DFT (r2SCAN) run on wurtzite GaN (P6₃mc, hexagonal), substitutional sodium impurity at the gallium site (remark: the spin is unsure; this charge state isn't settled) finished: local magnetic moment on the Na atom in charge state +1, within its PAW sphere = 0.02 μB, local magnetic moment on the Na atom in charge state 0, within its PAW sphere = 0.01 μB
rev-vdW-DF2 run on the reaction CHOH* → CH* + OH* on Ir(111) (remark: this method missed its lab check) finished: activation energy (Ea) relative to the adsorbed reactant state = 0.59 eV
LAK on r2SCAN geometries run on amorphous In-Ga-Zn oxide (In:Ga:Zn = 10:1:1), O atom (bonded to 2 In and 1 Ga; 2.36 Å from the defect) at an O vacancy holding one H (charge +1; as H on metal; the missing O was bonded to 2 In, 1 Ga and 1 Zn; nearest metals In at 2.1 Å, Zn at 2.2 Å, In at 2.2 Å, Ga at 2.4 Å and In at 3.6 Å) (remark: such values missed their lab check; a learned potential made the glass) finished: ¹⁷O quadrupolar coupling constant C_Q = 4.03 MHz
r2SCAN ΔSCF on r2SCAN+rVV10 geometries run on hydrogen-passivated Si(110) surface with one H per outermost Si atom, Cl atom (in ClMoO2; bonded to Mo) of the adsorbed product of the step Si-H* + MoO2Cl2 → Si-MoO2Cl* + HCl, adsorbate coverage of 0.80 per nm² (remark: not checked against measurements; the product may have lower forms; less sure, as electrons probably drifted into a level that the hole pulls down) finished: Cl 2p3/2 core-level shift (CLS) from the line of Cl bound to Mo in gas-phase MoO₂Cl₂ = -2.58 eV, electronic relaxation part of the chlorine 2p3/2 XPS shift, referenced to Cl attached to Mo in MoO₂Cl₂ vapour = -1.88 eV
rev-vdW-DF2 run on loss of one H atom from adsorbed CH₂NH₂ to the Mo(110) surface, leaving CHNH₂* and H* finished: breaking C-H bond distance at the TS = 1.62 Å, ν_imag of the transition state (magnitude, slab frozen) = 944 cm-1, net Bader charge of the adsorbate at the transition state = -0.68 e, zero-point vibrational energy correction to the forward reaction barrier = -0.16 eV
r2SCAN with HSE06 band edges + a hydrogenic model with r2SCAN's band mass run on α-Ga₂O₃ (R-3c, rhombohedral), interstitial arsenic, best-case growth conditions for incorporation, μ_As = 0 eV with the elemental standard state as zero (remark: a lower state may be missing; not checked against measurements) finished: defect formation energy at the valence band maximum (q = 0) = 7.84 eV
r2SCAN ΔSCF on r2SCAN+rVV10 geometries run on clean RuAl(110) surface, N atom (bonded to 3 H, and to Ru of the surface) of intact adsorbed NH3, adsorbate coverage of 1.00 per nm² (remark: its lab check passed, but had no case like this) finished: N 1s core-level binding energy relative to EF (calibrated against one experimental peak) = 400.24 eV
PBE0-D3(BJ)//ωB97X-D3(BJ) run on TaCl₃(NH₂)⁻ + Cl dissociation channel of electron attachment to an isolated TaCl₄(NH₂) molecule (remark: not checked against measurements) finished: Eth (thermochemical, 0 K) = 2.69 eV
r2SCAN on HSE06 geometries run on 4H-SiC (P63mc), N on C's site next to a vacancy of Si, 4H polytype, charge -1, spin 1, on the hexagonal site of C and the quasi-cubic site of Si, about Cs symmetry, nucleus: Si with 4 C at 1.82 to 1.92 Å, 3.67 Å from the atom with the most spin (remark: the isotropic part lacks core polarization) finished: Si-29 contact hyperfine constant = 11.1 MHz, b(²⁹Si) (A∥ = a + 2b) = 0.09 MHz
B2GP-PLYP-D3(BJ)//ωB97X-D3(BJ) run on the gas-phase ion-pair formation e⁻ + SnMe3(GeH3) → SnMe3⁺ + GeH3⁻ + e⁻ (remark: not checked against measurements) finished: Eth (thermochemical, 0 K) = 7.64 eV
scalar-relativistic CCSD(T) run on isolated neutral Sn–La atom pair, lowest electronic state found, relative to the separated-atom limit (remark: not checked against measurements) finished: interaction energy ΔE_int at 1 Å = 312.7 eV, interaction energy ΔE_int at 1.1 Å = 206.6 eV, interaction energy ΔE_int at 1.2 Å = 140.4 eV, interaction energy ΔE_int at 1.3 Å = 97.32 eV, interaction energy ΔE_int at 1.4 Å = 67.99 eV, interaction energy ΔE_int at 1.5 Å = 47.36 eV
ωB97M-V//PBE0-D3(BJ) run on gas-phase reaction MoCp2H2 + NH3 → MoCp2H(NH2) + H2 (remark: not checked against measurements) finished: ΔH(298 K) of reaction = 78.1 kJ/mol, Gibbs free energy change of the reaction at 298 K and 1 bar = 85 kJ/mol, Gibbs free energy change of the reaction at 500 K and 1 bar = 88 kJ/mol, Gibbs free energy change of the reaction at 700 K and 1 bar = 90 kJ/mol